First-principles data

Q: What does r2SCAN+rVV10 give for HCl adsorbed on Si(111), with one Cl on each top Si atom (coverage 0.87 per nm², intact)?
A: The deformation energy of the surface is 0.00 eV, the deformation energy of the adsorbate is 0.00 eV, the interaction energy of the deformed adsorbate and surface is -0.15 eV, the nonlocal dispersion term of the adsorption energy is -0.08 eV, the zero-point energy change on adsorption is 0.02 eV and the highest harmonic wavenumber of the adsorbate is 2920 cm-1.

Task: estimate the r2SCAN+rVV10 result for ClF3 on clean monoclinic ZrO2(-111) (coverage 0.75 per nm², intact) (remark: at best metastable, as a reacted form is lower in r2SCAN+rVV10).
Answer: deformation energy of the surface 0.54 eV, deformation energy of the adsorbate 0.75 eV, interaction energy of the deformed adsorbate and surface -3.15 eV, nonlocal dispersion term of the adsorption energy -0.27 eV, zero-point energy change on adsorption 0.02 eV and highest harmonic wavenumber of the adsorbate 598 cm-1